First-principles data

formula  symmetry  case  functional  result
orthorhombic GeSi<sub>3</sub>  Pmc2<sub>1</sub>, #26  +4.5% shear strain between [001] and [100]  Tersoff (force field)  elastic strain energy 6.273 meV atom⁻¹; shear component of the stress tensor 2.153 GPa
tetragonal strontium lead tin oxide Sr<sub>6</sub>PbSnO<sub>2</sub>  P4/mmm, #123  -1% uniaxial strain along [100]  MACE-MPA-0+D3(BJ) (machine-learned potential)  elastic strain energy 0.701 meV atom⁻¹; uniaxial stress (tension positive) -0.842 GPa
ThSbTe  P4/nmm  +2% biaxial strain in the (100) plane  PBEsol  elastic strain energy 5.828 meV atom⁻¹; mean in-plane normal stress in the tension-positive convention 1.720 GPa
tetragonal scandium indium nitride Sc<sub>2</sub>InN<sub>3</sub>  P4/mmm, #123  +3% uniaxial strain along [001]  MACE-MPA-0 (machine-learned potential)  elastic strain energy 7.824 meV atom⁻¹; uniaxial stress (tension positive) 6.525 GPa
trigonal Ga<sub>3</sub>As<sub>2</sub>Sb  P3m1, #156  +4.5% shear strain between [11-20] and [1-100]  PBEsol  elastic strain energy 5.649 meV atom⁻¹; shear component of the stress tensor 1.689 GPa
orthorhombic barium strontium titanium oxide Ba<sub>2</sub>SrTi<sub>3</sub>O<sub>9</sub>  Cmmm, #65  -1.6% uniaxial strain along [100]  PBEsol  elastic strain energy 3.132 meV atom⁻¹; uniaxial stress (tension positive) -4.849 GPa
monoclinic HfSnSi<sub>2</sub>O<sub>8</sub>  P2, #3  -1% biaxial strain in the (010) plane  PBE  elastic strain energy 1.913 meV atom⁻¹; mean in-plane normal stress in the tension-positive convention -2.474 GPa
Ba2TiTaO6  P4/mmm  -1.5% biaxial strain in the (001) plane  MACE-MPA-0 (machine-learned potential)  elastic strain energy 6.308 meV atom⁻¹; mean in-plane normal stress in the tension-positive convention -5.006 GPa